Simulation summary

1. Pt₃Rb₂Se₄ (space group No. 69), potassium atom occupying a rubidium lattice site, 1 in 8: PBEsol substitutional energy 0.11 eV
2. AlIn₄N₂As₃ (space group Cm), Sn_In (next to 4 As), site fraction 1/12: vdW-DF-cx (remark: doubtful: it includes the strain energy of another functional's geometry) substitutional energy 0.13 eV